DFT results

At the HISS+SOC level, the (100) surface of TaGeSb in P4/nmm (9.3 Å film) shows a density of states within about 0.2 eV of the Fermi level of 0.365 states/eV per atom. According to DFT-r2SCAN, the (0001) facet of C40 TaGe<sub>2</sub> (t<sub>film</sub> = 4.5 Å) has a density of states within about 0.2 eV of the Fermi level of 0.582 states/eV per atom. According to DFT-r2SCAN, the (0001) facet of Ta<sub>4</sub>Nb<sub>3</sub> in R-3m (t<sub>film</sub> = 19.8 Å) has a density of states within about 0.2 eV of the Fermi level of 1.233 states/eV per atom. According to DFT-PBEsol, the (110) facet of Hf<sub>4</sub>ZrC<sub>5</sub> in I4/m (t<sub>film</sub> = 10.3 Å) has a density of states within about 0.2 eV of the Fermi level of 0.157 states/eV per atom. According to DFT-r2SCAN, a (110) film of LaAgCu (about 8 Å thick (on the ordered crystal's own axes), with Y for the outermost La) has a density of states within about 0.2 eV of the Fermi level of 0.635 states/eV per atom. According to HISS, the (0001) facet of Mn<sub>3</sub>Ga<sub>4</sub> in R-3m (t<sub>film</sub> = 6.5 Å) has a density of states within about 0.2 eV of the Fermi level of 0.256 states/eV per atom, a spin polarisation near the Fermi level of -9.05 % and a largest spin moment on one atom of 4.071 μB. At the DFT-r2SCAN level, the (11-20) facet of 1T-PdSe<sub>2</sub> (t<sub>film</sub> = 9.4 Å) shows a density of states within about 0.2 eV of the Fermi level of 0.224 states/eV per atom. At the HISS level, the (110) facet of SrCa<sub>2</sub>Au<sub>3</sub> in P4/mmm (t<sub>film</sub> = 5.1 Å) (remark: doubtful) shows a density of states within about 0.2 eV of the Fermi level of 0.599 states/eV per atom. At the DFT-HSE06 level, Au<sub>3</sub>AgZn<sub>4</sub> in R-3m shows a density of states within about 0.2 eV of the Fermi level of 0.210 states/eV per atom. At the r2SCAN+SOC level, the (100) facet of CsK<sub>2</sub>Au<sub>2</sub> in Cmc2<sub>1</sub> (t<sub>film</sub> = 10.3 Å) shows a density of states within about 0.2 eV of the Fermi level of 0.514 states/eV per atom. According to DFT (LDA), the (001) facet of VW<sub>2</sub> in I4/mmm (t<sub>film</sub> = 13.9 Å) has a density of states within about 0.2 eV of the Fermi level of 1.072 states/eV per atom. At the DFT-r2SCAN level, the (110) facet of MgTi<sub>2</sub>Mo in P4/mmm (t<sub>film</sub> = 9.1 Å) shows a density of states within about 0.2 eV of the Fermi level of 1.186 states/eV per atom.